Cu at the Σ3 (111)[1-10] symmetric tilt grain boundary in fcc Rh, one solute atom per 0.75 nm² / RPBE (remark: the same calculation in r2SCAN missed its lab check) / segregation energy at the most stable site, relative to a substitutional site in bulk Rh (negative = favorable segregation) -0.09 eV